{"compound": "SiH3 adsorbed on Ni-terminated δ-Ni2Si(100) (axes b < a < c) precovered with 1.9 (EtCp) per nm²", "system": "slab area 1.57 × 10⁻¹⁴ cm² per cell", "method": "rev-vdW-DF2", "shortest bond from adsorbate Si to surface Ni [Å]": 2.27, "shortest bond from adsorbate H to surface Ni [Å]": 1.62, "longest Si-H bond length within the adsorbate [Å]": 1.67}